the reaction CCHCHCC* → CCHCHC* + C* on Ir(211) by optB88-vdW//rev-vdW-DF2 (remark: not checked against measurements) => reaction energy (each species adsorbed separately) -0.05 eV
freestanding polar orthorhombic (Pmn2_1) HfO₂ (010) slab with 8 cation layers, clean slab, indexed to a 3.4 × 5.1 × 3.8 Å bulk cell by PBEsol on r2SCAN+rVV10 geometries (remark: not checked against measurements) => energy of the crystal that it was cut from relative to the bulk monoclinic (P21/c) phase 115.1 meV per cation
gas-phase dissociative electron attachment e⁻ + Si(OH)(OMe)3 → Si(OH)(OMe)2 + OCH3⁻ by r2SCAN-D4//ωB97X-D3(BJ) (remark: not checked against measurements) => thermochemical threshold energy at 0 K 3.56 eV
aqueous Si-O scission with the HF/H₃O⁺ pair as the etchant (Si(OSiH₃)₂(OCH₃)-OSiH₃ cluster for SiO₂), 3 extra explicit H2O, [preassociated etchant] = 1 M, associative alternative to the lowest-energy path found by r2SCAN-D4/SMD//B3LYP-D4 (remark: this method missed its lab check) => Gibbs energy barrier at 25 °C (largest rise from the reactants or any minimum reached first) 61.8 kJ/mol